formula  space group  method  result
ScBiO4  P2/c  PET-OMat-S+D3(BJ) (machine-learned potential)  G_H 63.61 GPa; VRH Young's modulus 165.7 GPa; ν_VRH 0.302; longitudinal wave velocity of the polycrystalline aggregate 5.735 km/s; polycrystalline shear wave velocity 3.053 km/s; θ_D from elastic constants 433.1 K
LiSrAs  P-6m2  SevenNet-l3i5 (machine-learned potential)  G_H 24.00 GPa; VRH Young's modulus 60.34 GPa; single-crystal elastic constant C11 84.88 GPa; single-crystal elastic constant C12 32.26 GPa; single-crystal elastic constant C13 14.67 GPa; single-crystal elastic constant C33 81.97 GPa